Relaxed structures from a DFT study of an O vacancy near the interface of GeO2 on Ge(001)

They can include metastable forms and reference structures, such as a clean host or a free molecule. Learned potentials proposed many of the starting structures, and made any amorphous part.

A periodic cell (Ge248H12O125, charge +1, net moment 1 μB), relaxed in HSE06:
385
Lattice="11.3532 11.3532 0 -11.3532 11.3532 0 0.4811 -0.3806 28.5721" pbc="T T T"
H -7.077 9.303 0.042
O -3.397 13.483 0.001
O -0.74 21.64 0.018
Ge 5.457 6.431 0.06
H 4.338 9.333 0.09
O -6.166 16.017 0.109
O 4.958 16.26 0.151
O 5.88 11.755 0.564
O -5.615 11.875 0.567
O -2.781 8.242 0.782
O -8.201 14.152 0.814
O 3.164 14.201 0.827
O -2.725 19.637 0.789
H -0.182 16.706 0.907
H -0.227 5.433 0.982
Ge 2.049 7.409 1.266
Ge -1.574 9.457 1.285
Ge 7.201 12.67 1.323
Ge 1.978 18.776 1.272
Ge -4.25 12.654 1.378
Ge -9.418 12.998 1.405
Ge 2.011 12.987 1.407
Ge -1.544 20.854 1.377
Ge -1.189 4.376 1.534
Ge -7.528 9.161 1.481
Ge 3.879 9.159 1.522
Ge -7.065 15.326 1.486
Ge 4.27 15.401 1.528
Ge -3.906 7.121 1.637
Ge -3.955 18.593 1.577
Ge -1.046 15.748 1.728
Ge 0.2 8.371 2.645
Ge -2.746 11.162 2.642
Ge 0.171 2.763 2.744
Ge 2.977 5.624 2.722
Ge -8.354 11.163 2.694
Ge 3.056 11.174 2.722
Ge 8.622 11.212 2.693
Ge 0.182 19.72 2.706
Ge -5.635 8.357 2.837
Ge 0.252 14.024 2.83
Ge 5.899 14.121 2.815
Ge 2.915 16.994 2.754
Ge 5.765 8.443 2.933
Ge -5.511 14.091 2.878
Ge -2.628 5.605 3.025
Ge -2.734 16.978 2.966
Ge -1.269 1.282 4.105
Ge 1.507 9.871 4.136
Ge -1.304 12.588 4.106
Ge 1.561 4.2 4.172
Ge -9.848 9.865 4.17
Ge -4.185 9.852 4.167
Ge 7.203 9.923 4.236
Ge -6.926 12.565 4.186
Ge 4.481 12.616 4.17
Ge 1.566 15.551 4.234
Ge -4.105 4.156 4.301
Ge 4.414 6.916 4.259
Ge -1.146 7.042 4.265
Ge -4.129 15.491 4.305
Ge 4.383 18.269 4.27
Ge -1.192 18.372 4.258
Ge -8.359 14.074 5.546
Ge -2.645 2.699 5.608
Ge -8.4 8.419 5.593
Ge 2.959 8.42 5.571
Ge -2.688 8.453 5.569
Ge 0.102 11.233 5.603
Ge -2.655 14.039 5.605
Ge 3.027 14.074 5.567
Ge -2.695 19.807 5.592
Ge 0.103 22.608 5.607
Ge 0.206 5.582 5.675
Ge -5.52 11.236 5.668
Ge 5.842 11.291 5.704
Ge -5.551 16.896 5.709
Ge 0.158 16.918 5.691
Ge 5.802 16.892 5.698
Ge -1.247 4.142 7.03
Ge -4.092 7.015 7.005
Ge -6.961 9.806 7.036
Ge 4.392 9.819 7.02
Ge -9.798 12.683 6.983
Ge 1.557 12.676 6.973
Ge -4.096 18.367 7.021
Ge 1.605 7.005 7.068
Ge -1.304 9.837 7.051
Ge -4.087 12.656 7.055
Ge 7.287 12.689 7.082
Ge -6.969 15.45 7.062
Ge -1.268 15.474 7.051
Ge 4.397 15.462 7.08
Ge 1.58 18.354 7.068
Ge -1.294 21.196 7.054
Ge -2.684 5.582 8.414
Ge -8.384 11.26 8.408
Ge 2.967 11.254 8.406
Ge -2.697 16.93 8.428
Ge 0.17 2.729 8.453
Ge 3.001 5.561 8.485
Ge -5.515 8.403 8.451
Ge 0.137 8.405 8.45
Ge 5.83 8.412 8.451
Ge -2.688 11.251 8.5
Ge 8.668 11.252 8.506
Ge -5.519 14.065 8.468
Ge 0.172 14.069 8.456
Ge 5.844 14.08 8.488
Ge 2.989 16.914 8.485
Ge 0.132 19.762 8.461
Ge -9.777 9.834 9.839
Ge 1.575 9.83 9.836
Ge 4.384 12.651 9.849
Ge -4.107 15.527 9.85
Ge -1.236 1.317 9.892
Ge 1.571 4.139 9.897
Ge -4.092 4.187 9.852
Ge -6.918 6.981 9.882
Ge -1.282 6.978 9.864
Ge 4.438 6.982 9.885
Ge -4.122 9.824 9.899
Ge 7.228 9.827 9.901
Ge -6.97 12.652 9.853
Ge -1.241 12.665 9.895
Ge 1.568 15.487 9.9
Ge -1.29 18.331 9.871
Ge 0.185 -0.129 11.29
Ge 3.006 2.717 11.315
Ge -2.658 2.789 11.256
Ge 5.835 5.549 11.31
Ge 0.137 5.566 11.29
Ge -8.345 8.435 11.263
Ge -2.693 8.392 11.303
Ge 3.006 8.431 11.266
Ge 8.652 8.394 11.311
Ge -5.583 11.241 11.287
Ge 0.185 11.217 11.288
Ge 5.767 11.24 11.29
Ge -2.664 14.14 11.257
Ge 3.009 14.064 11.313
Ge 0.132 16.916 11.291
Ge 5.837 16.904 11.306
Ge 1.587 7 12.648
Ge -4.156 12.742 12.582
Ge 7.199 12.744 12.577
Ge 1.584 18.356 12.638
Ge 1.614 1.255 12.726
Ge 4.413 4.147 12.747
Ge -1.257 4.162 12.748
Ge -4.122 6.972 12.725
Ge 7.226 6.971 12.735
Ge -1.228 9.796 12.695
Ge 10.122 9.804 12.696
Ge 1.616 12.603 12.721
Ge 4.42 15.495 12.741
Ge -6.981 9.837 12.762
Ge 4.372 9.831 12.768
Ge -1.261 15.511 12.751
Ge -2.732 11.312 13.896
Ge 8.617 11.32 13.903
Ge 0.208 2.69 14.096
Ge 2.962 5.601 14.11
Ge -5.575 8.373 14.138
Ge 0.226 8.371 14.134
Ge 0.209 14.033 14.09
Ge -5.509 14.068 14.149
Ge 5.854 14.066 14.149
Ge 2.96 16.95 14.088
Ge 0.227 19.73 14.126
Ge -2.687 5.598 14.163
Ge 5.772 8.371 14.158
Ge -2.685 16.955 14.168
Ge -8.369 11.236 14.273
Ge 2.983 11.23 14.274
Ge -4.058 9.866 15.316
Ge 7.298 9.867 15.329
Ge -1.297 12.598 15.381
Ge 10.044 12.62 15.386
Ge 1.607 4.123 15.511
Ge 1.612 15.473 15.495
Ge -4.102 4.166 15.571
Ge -1.193 6.964 15.565
Ge 4.268 7.031 15.637
Ge -6.844 12.615 15.646
Ge 4.518 12.606 15.637
Ge -4.109 15.52 15.564
Ge -1.184 18.324 15.563
Ge 4.277 18.38 15.597
Ge 1.541 9.774 15.718
Ge 1.543 21.131 15.71
Ge -2.206 8.947 16.573
Ge 9.17 8.963 16.572
Ge -0.471 10.764 16.734
Ge 10.895 10.796 16.727
Ge -2.426 2.891 16.819
Ge -2.43 14.229 16.781
Ge 3.33 3.033 16.916
Ge -0.026 5.268 16.907
Ge 5.64 5.46 16.9
Ge -5.346 11.128 16.907
Ge 6.009 11.129 16.922
Ge 3.336 14.377 16.89
Ge -0.023 16.611 16.892
Ge 5.629 16.815 16.88
Ge 2.945 19.736 17.236
O -1.269 4.097 17.342
Ge 2.926 8.402 17.282
O -1.275 15.438 17.296
O 4.494 4.243 17.501
O 4.493 15.59 17.484
H -4.454 11.977 17.813
H 6.896 11.986 17.824
H 0.571 5.643 18.244
O -4.993 6.402 18.199
O 6.406 6.363 18.229
O -2.955 8.811 18.181
O 8.441 8.812 18.188
H 0.564 16.942 18.242
O -2.915 13.511 18.331
O 2.579 2.451 18.409
Ge -6.684 9.717 18.381
Ge 4.681 9.71 18.406
O -0.489 11.463 18.373
O 10.853 11.538 18.356
O 8.423 13.542 18.37
O 2.599 13.749 18.37
O 2.107 18.685 18.471
O 2.049 7.44 18.558
O 3.921 11.039 19.296
O -7.421 11.064 19.266
O -0.668 18.782 19.332
O -0.706 7.497 19.366
O 1.135 20.984 19.431
O -5.873 8.723 19.61
O 5.494 8.687 19.61
O -4.65 15.204 19.609
O 6.723 15.28 19.629
Ge -5.019 7.213 19.748
Ge -2.182 8.405 19.683
Ge 0.99 19.271 19.694
Ge -2.111 19.738 19.67
Ge 6.388 7.201 19.763
Ge 0.938 7.954 19.818
O 1.095 9.687 19.815
Ge -3.117 14.371 19.823
Ge 11.2 10.732 19.854
Ge -0.272 10.766 19.946
Ge 8.225 14.396 19.868
Ge 2.617 14.321 20.01
Ge 2.663 2.993 20.058
O -1.72 3.988 20.244
O -1.748 15.369 20.173
O 3.795 15.586 20.226
O 3.824 4.28 20.267
O 1.082 15.061 20.313
O 1.117 3.665 20.458
O -3.424 7.473 20.451
O 7.98 7.498 20.458
O 9.83 9.824 20.484
O -1.668 9.858 20.514
Ge -5.871 15.755 20.746
Ge 5.44 15.782 20.721
Ge -7.321 11.57 20.913
Ge 3.956 11.58 20.935
O 0.509 0.499 20.974
O -5.733 6.144 20.951
O 5.733 6.112 20.994
O 0.164 12.066 20.984
O -8.226 13.041 21.114
O 2.959 13 21.099
O -3.284 13.29 21.182
O 7.977 13.313 21.211
Ge -0.373 15.275 21.233
Ge -0.378 3.773 21.337
O -5.66 11.925 21.338
O 1.238 7.396 21.441
O 5.595 11.994 21.372
O 1.321 18.965 21.38
O -7.852 10.262 21.923
O -0.388 16.836 21.946
O 3.449 10.284 21.97
Ge -4.764 13.209 22.091
Ge 6.497 13.276 22.122
O -5.612 14.749 22.164
O 5.666 14.82 22.168
O -0.392 5.208 22.283
O -0.669 2.472 22.448
O 5.656 8.461 22.519
Ge 0.18 0.963 22.621
O -5.677 8.43 22.575
O -0.551 14.171 22.562
Ge -0.069 12.501 22.652
Ge 0.473 18.134 22.675
Ge 0.435 6.627 22.797
Ge -6.939 9.5 23.191
Ge 4.405 9.507 23.196
O 10.559 11.085 23.34
O -1.272 11.45 23.292
O -0.88 18.983 23.447
O 1.645 1.124 23.541
O -3.628 17.811 23.52
Ge 6.128 7.189 23.642
O -0.914 7.483 23.565
O 1.363 12.406 23.643
H -7.204 14.609 23.642
O -3.663 6.423 23.694
Ge -5.246 7.184 23.75
O -4.397 12.881 23.747
O 6.821 12.963 23.788
H 3.812 14.693 23.832
O 1.685 17.638 23.825
O 3.272 3.549 23.905
O 4.713 6.153 23.884
O 1.701 6.258 23.939
O 4.678 17.504 23.936
O 2.888 14.896 24.007
O -8.114 8.604 24.115
O 3.257 8.584 24.12
O -6.304 10.814 24.156
O 5.064 10.781 24.191
O 8.029 10.465 24.318
Ge -2.099 18.128 24.388
Ge 3.23 6.883 24.526
Ge 3.18 18.254 24.515
Ge 2.171 2.411 24.601
Ge -2.134 6.718 24.588
O -3.39 10.386 24.631
Ge 6.611 11.438 24.598
Ge -4.775 11.449 24.654
Ge 1.948 13.638 24.737
Ge 9.594 11.149 24.796
O -1.247 16.643 24.803
O 0.758 3.382 24.858
Ge -1.795 11.089 24.918
O 6.113 8.195 25.088
O -1.38 5.261 25.188
O -5.32 8.238 25.155
H 9.488 12.545 25.376
O 0.506 14.369 25.395
O -0.806 9.808 25.543
H -1.838 12.308 25.82
O 10.182 9.987 25.947
O 2.921 12.799 25.919
O -2.546 18.974 25.852
Ge -0.168 4.296 25.991
O -2.624 7.678 25.981
O -8.433 12.986 25.978
Ge -0.344 15.759 25.983
O 3.032 17.991 26.241
O 3.152 6.675 26.272
O -9.78 10.436 26.311
O 6.609 11.851 26.295
O -4.934 12.005 26.303
Ge 7.175 7.9 26.416
Ge -4.264 8.014 26.504
O 1.753 10.177 26.491
O -1.009 3.023 26.85
O 0.528 19.236 26.794
O 0.511 7.727 26.915
Ge 0.225 9.437 26.874
O -1.662 14.92 26.858
Ge 0.181 20.937 26.927
Ge 2.739 11.487 27.042
Ge -8.698 11.609 26.998
O 0.908 5.081 27.136
O 6.711 6.344 27.07
O 0.682 16.567 27.138
O -4.936 6.594 27.242
Ge 1.777 6.597 27.384
O -7.209 10.774 27.402
O 4.272 10.762 27.436
Ge 1.676 18.035 27.364
O 6.873 9.245 27.491
O -4.496 9.438 27.49
Ge 6.018 10.798 27.535
Ge -5.47 10.909 27.535
O -3.311 4.286 27.7
Ge -2.038 3.21 28.25
Ge -4.427 5.421 28.431
O -0.514 9.906 28.396
O 1.844 12.049 28.442
O -9.568 12.073 28.436
Ge -1.774 14.373 28.468
O 8.614 12.978 28.566

A periodic cell (Ge248H12O125), relaxed in HSE06:
385
Lattice="11.3532 11.3532 0 -11.3532 11.3532 0 0.4811 -0.3806 28.5721" pbc="T T T"
H -7.069 9.311 0.049
O 8.125 13.356 -0.001
O -3.434 13.565 0.004
O -0.743 21.599 0.025
H 4.286 9.276 0.067
O 4.953 16.264 0.148
O -6.272 16.177 0.178
O 5.882 11.735 0.565
O -5.631 11.892 0.587
O -2.788 8.249 0.79
O 3.159 14.196 0.828
O -2.722 19.597 0.81
O -8.18 14.197 0.855
H -0.233 5.431 0.991
H -0.264 16.825 1.006
Ge 2.001 7.419 1.284
Ge -1.597 9.484 1.296
Ge -4.251 12.739 1.335
Ge 7.196 12.657 1.327
Ge 1.972 18.775 1.27
Ge -9.393 13.026 1.42
Ge 1.962 13.01 1.393
Ge -1.546 20.815 1.391
Ge -1.196 4.375 1.542
Ge -7.535 9.165 1.482
Ge 3.832 9.166 1.506
Ge 4.256 15.403 1.523
Ge -1.231 15.746 1.511
Ge -3.914 7.13 1.645
Ge -7.069 15.391 1.55
Ge -3.905 18.507 1.641
Ge -2.776 11.217 2.613
Ge 0.165 2.758 2.749
Ge 0.17 8.389 2.659
Ge -8.338 11.178 2.701
Ge 3.019 11.184 2.701
Ge 8.617 11.188 2.687
Ge 0.139 14.111 2.696
Ge 0.188 19.71 2.731
Ge 2.93 5.649 2.758
Ge -5.644 8.368 2.844
Ge 5.886 14.114 2.807
Ge 2.902 16.997 2.752
Ge 5.728 8.378 2.858
Ge -5.491 14.13 2.902
Ge -2.639 5.606 3.029
Ge -2.632 16.982 3.05
Ge -4.186 9.879 4.147
Ge 1.497 9.879 4.142
Ge -1.302 12.625 4.059
Ge 10.075 12.622 4.101
Ge 1.535 4.2 4.191
Ge -9.842 9.876 4.168
Ge 7.179 9.868 4.188
Ge -6.914 12.592 4.189
Ge 4.464 12.603 4.156
Ge 1.509 15.539 4.171
Ge -4.117 4.149 4.295
Ge 4.395 6.92 4.274
Ge -1.161 7.046 4.272
Ge -4.105 15.531 4.329
Ge 4.376 18.269 4.266
Ge -1.158 18.382 4.327
Ge 2.992 14.08 5.522
Ge -2.653 2.693 5.601
Ge -8.399 8.423 5.595
Ge 2.949 8.429 5.576
Ge -2.703 8.468 5.561
Ge 0.085 11.261 5.578
Ge -2.651 14.043 5.601
Ge -8.364 14.081 5.552
Ge -2.697 19.814 5.599
Ge 0.101 22.608 5.61
Ge 0.187 5.585 5.687
Ge -5.517 11.248 5.668
Ge 5.837 11.26 5.667
Ge -5.557 16.904 5.72
Ge 0.189 16.912 5.71
Ge 5.794 16.892 5.693
Ge -1.262 4.139 7.033
Ge -4.1 7.02 6.997
Ge -6.959 9.813 7.032
Ge 4.387 9.822 7.02
Ge -1.31 9.854 7.035
Ge -9.802 12.686 6.985
Ge 1.548 12.684 6.959
Ge -4.1 18.375 7.027
Ge 1.597 7.009 7.07
Ge 10.049 9.853 7.059
Ge -4.079 12.664 7.054
Ge 7.275 12.668 7.058
Ge -6.976 15.459 7.069
Ge -1.263 15.475 7.051
Ge 4.374 15.455 7.054
Ge 1.598 18.351 7.08
Ge -2.697 5.586 8.41
Ge 0.127 8.416 8.441
Ge -8.386 11.261 8.408
Ge 2.959 11.263 8.396
Ge -2.697 16.931 8.425
Ge 0.164 2.731 8.455
Ge 2.993 5.565 8.49
Ge -5.518 8.406 8.451
Ge 5.825 8.418 8.454
Ge -2.69 11.254 8.501
Ge 8.662 11.259 8.509
Ge -5.52 14.068 8.466
Ge 0.171 14.071 8.457
Ge 5.83 14.071 8.46
Ge 3 16.912 8.491
Ge 0.129 19.761 8.454
Ge -4.107 4.181 9.836
Ge -9.78 9.833 9.835
Ge 1.57 9.835 9.83
Ge 4.378 12.653 9.843
Ge -4.108 15.529 9.848
Ge -1.242 1.323 9.895
Ge 1.565 4.142 9.9
Ge -6.913 6.981 9.886
Ge -1.289 6.983 9.857
Ge 4.434 6.986 9.887
Ge -4.122 9.825 9.899
Ge 7.225 9.831 9.903
Ge -6.971 12.655 9.852
Ge -1.24 12.666 9.895
Ge 1.569 15.488 9.9
Ge -1.291 18.332 9.87
Ge 0.182 -0.129 11.287
Ge 3.003 2.718 11.314
Ge -2.667 2.795 11.252
Ge 0.13 5.572 11.288
Ge 5.833 5.551 11.309
Ge -8.347 8.434 11.261
Ge -2.695 8.392 11.305
Ge 3 8.436 11.264
Ge 8.65 8.396 11.31
Ge -5.584 11.242 11.286
Ge 0.184 11.218 11.289
Ge 5.762 11.244 11.288
Ge -2.665 14.141 11.256
Ge 3.009 14.066 11.314
Ge 0.131 16.917 11.29
Ge 5.839 16.9 11.306
Ge 1.582 7.004 12.647
Ge -4.156 12.742 12.583
Ge 7.196 12.746 12.576
Ge 1.584 18.355 12.639
Ge 1.612 1.255 12.725
Ge 4.411 4.149 12.746
Ge -1.263 4.166 12.746
Ge -4.121 6.968 12.726
Ge 7.224 6.972 12.734
Ge -1.227 9.796 12.696
Ge 10.121 9.805 12.696
Ge 1.616 12.603 12.723
Ge 4.42 15.495 12.743
Ge -6.982 9.837 12.761
Ge 4.368 9.834 12.767
Ge -1.261 15.512 12.751
Ge -2.73 11.313 13.898
Ge 8.615 11.322 13.901
Ge 0.204 2.692 14.092
Ge 2.958 5.602 14.107
Ge -5.576 8.371 14.136
Ge 0.225 8.373 14.14
Ge 0.208 14.034 14.093
Ge -5.51 14.068 14.148
Ge 2.959 16.949 14.091
Ge 0.227 19.731 14.127
Ge -2.688 5.599 14.169
Ge 5.77 8.372 14.156
Ge 5.855 14.066 14.151
Ge -2.686 16.955 14.168
Ge -8.37 11.235 14.273
Ge 2.981 11.232 14.277
Ge -4.057 9.864 15.316
Ge 7.299 9.866 15.327
Ge -1.296 12.597 15.386
Ge 10.043 12.622 15.386
Ge 1.605 4.123 15.509
Ge 1.613 15.471 15.499
Ge -4.101 4.164 15.576
Ge -1.193 6.965 15.57
Ge 4.266 7.03 15.636
Ge -6.844 12.614 15.646
Ge 4.52 12.605 15.638
Ge -4.108 15.518 15.563
Ge -1.184 18.324 15.563
Ge 4.278 18.379 15.599
Ge 1.542 9.776 15.725
Ge 1.544 21.13 15.712
Ge -2.206 8.948 16.578
Ge 9.171 8.963 16.572
Ge -0.471 10.764 16.743
Ge 10.896 10.797 16.725
Ge -2.425 2.89 16.826
Ge -2.429 14.229 16.785
Ge 3.329 3.033 16.915
Ge -0.024 5.268 16.909
Ge 5.64 5.46 16.896
Ge -5.345 11.127 16.907
Ge 6.012 11.127 16.921
Ge 3.34 14.374 16.894
Ge -0.022 16.612 16.893
Ge 5.63 16.813 16.881
Ge 2.948 19.735 17.24
O -1.269 4.098 17.349
Ge 2.931 8.403 17.287
O -1.28 15.445 17.297
O 4.494 4.243 17.499
O 4.493 15.59 17.489
H -4.454 11.976 17.813
H 6.9 11.985 17.823
H 0.578 5.644 18.244
O -4.987 6.396 18.201
O 6.41 6.37 18.219
O -2.955 8.814 18.186
O 8.446 8.816 18.191
H 0.566 16.946 18.242
O -2.905 13.51 18.338
O 2.578 2.449 18.408
Ge -6.678 9.713 18.383
Ge 4.694 9.703 18.409
O -0.494 11.457 18.385
O 10.851 11.54 18.355
O 8.429 13.537 18.378
O 2.615 13.732 18.373
O 2.116 18.688 18.482
O 2.05 7.449 18.566
O 3.936 11.03 19.301
O -7.41 11.06 19.271
O -0.657 18.79 19.327
O -0.703 7.503 19.369
O 1.14 20.992 19.427
O -5.869 8.716 19.611
O 5.508 8.687 19.619
O -4.637 15.205 19.608
O 6.733 15.271 19.642
Ge -2.183 8.404 19.688
Ge 0.997 19.28 19.704
Ge -2.103 19.738 19.671
Ge -5.017 7.204 19.751
Ge 6.398 7.196 19.762
Ge 0.94 7.961 19.828
O 1.093 9.694 19.837
Ge -3.105 14.371 19.83
Ge 11.203 10.737 19.853
Ge 8.233 14.386 19.88
Ge -0.28 10.77 19.963
Ge 2.627 14.298 20.016
Ge 2.668 2.984 20.059
O -1.737 15.37 20.177
O 3.807 15.559 20.24
O -1.711 3.978 20.251
O 3.831 4.269 20.261
O 1.089 15.036 20.303
O 1.126 3.66 20.468
O -3.421 7.464 20.452
O 7.992 7.487 20.453
O 9.835 9.826 20.484
O -1.674 9.855 20.526
Ge -5.864 15.752 20.741
Ge 5.45 15.77 20.735
Ge -7.306 11.565 20.919
Ge 3.973 11.56 20.943
O 0.511 0.509 20.968
O -5.734 6.135 20.951
O 5.729 6.109 20.98
O 0.142 12.074 20.997
O -8.219 13.033 21.113
O 2.962 12.971 21.1
O -3.275 13.293 21.19
O 7.99 13.302 21.224
Ge -0.356 15.279 21.234
Ge -0.369 3.77 21.347
O -5.646 11.93 21.335
O 1.244 7.394 21.445
O 5.608 11.992 21.376
O 1.325 18.995 21.392
O -7.833 10.257 21.93
O -0.352 16.857 21.905
O 3.489 10.245 21.965
Ge -4.755 13.211 22.099
Ge 6.512 13.265 22.14
O -5.604 14.752 22.163
O 5.691 14.814 22.185
O -0.387 5.212 22.282
O -0.659 2.469 22.459
Ge 0.197 0.962 22.622
O -5.658 8.428 22.582
O 5.709 8.436 22.581
O -0.536 14.188 22.569
Ge -0.054 12.517 22.672
Ge 0.491 18.138 22.685
Ge 0.451 6.622 22.807
Ge -6.918 9.499 23.202
Ge 4.431 9.478 23.208
O 10.594 11.072 23.339
O -1.263 11.491 23.336
O 1.664 1.131 23.536
O -0.862 18.987 23.456
O -0.889 7.482 23.583
O 1.408 12.403 23.611
O -3.594 17.795 23.573
O -3.641 6.433 23.705
Ge 6.164 7.171 23.72
H -7.193 14.615 23.673
Ge -5.223 7.193 23.767
O -4.399 12.895 23.758
O 6.825 12.941 23.806
O 1.725 17.63 23.803
O 3.277 3.551 23.922
O 4.74 6.139 23.924
O 1.727 6.235 23.927
H 3.903 14.655 23.856
O 2.974 14.859 24.003
O 4.707 17.508 23.953
O -8.09 8.604 24.129
O 3.276 8.561 24.126
O -6.283 10.821 24.152
O 5.088 10.756 24.197
O 8.058 10.445 24.274
Ge -2.05 18.11 24.425
Ge 3.244 6.863 24.547
Ge 3.201 18.251 24.525
Ge 2.177 2.41 24.613
Ge -2.115 6.725 24.607
Ge 6.64 11.401 24.602
O -3.369 10.415 24.664
Ge -4.763 11.461 24.674
Ge 2.007 13.615 24.727
Ge 9.614 11.126 24.786
O -1.147 16.653 24.785
O 0.757 3.371 24.871
Ge -1.776 11.127 24.967
O -1.373 5.257 25.194
O 6.152 8.146 25.183
O -5.293 8.256 25.163
O 0.571 14.364 25.346
H 9.498 12.521 25.366
O -0.786 9.827 25.553
O 10.193 9.968 25.942
H -1.816 12.332 25.885
O 2.97 12.745 25.895
O -2.495 18.932 25.907
Ge -0.17 4.286 26.005
O -2.607 7.687 25.997
O -8.428 12.977 25.982
Ge -0.326 15.698 25.994
O 3.046 17.986 26.248
O 3.135 6.665 26.285
O -9.785 10.438 26.335
O 6.677 11.775 26.305
O -4.949 12.025 26.315
Ge 7.226 7.829 26.502
Ge -4.247 8.032 26.521
O 1.788 10.125 26.495
O -1.628 14.837 26.772
O 0.542 19.217 26.778
O -1.021 3.015 26.855
O 0.496 7.708 26.902
Ge 0.239 9.426 26.881
Ge 0.183 20.911 26.935
Ge 2.778 11.442 27.028
Ge -8.694 11.606 27.013
O 6.744 6.266 27.104
O 0.71 16.535 27.13
O 0.903 5.066 27.152
O -4.923 6.606 27.247
Ge 1.765 6.59 27.398
O 4.316 10.706 27.392
O -7.205 10.767 27.401
Ge 1.676 18.006 27.362
O -4.484 9.458 27.5
Ge 6.055 10.735 27.544
O 6.923 9.189 27.559
Ge -5.468 10.926 27.556
O -3.314 4.29 27.71
Ge -2.046 3.207 28.259
Ge -2.388 14.854 28.348
Ge -4.431 5.427 28.439
O -0.489 9.891 28.406
O 1.887 12.004 28.421
O -9.546 12.099 28.451
Ge -4.232 16.59 28.483
